Computed values

compound  case  theory  remark  density of atomic contacts across the interface between film-side Mg and electrode-side V [per nm²]  shortest Mg(film)–V(electrode) distance [Å]  average Mg(film)–V(electrode) contact distance [Å]
hexagonal wurtzite Zn0.67Mg0.33O(0001) slab between the N-terminated (111) surfaces of two VN electrodes shorted together  abrupt single-domain model, film of 8 cation layers, zigzag-chain ordering of the minority cation, NaCl-type VN coherently strained to the film, at the interface where P points from the electrode into the film  r²SCAN+rVV10  not checked against measurements; an electrode reconstructed  3.7  3.22  3.22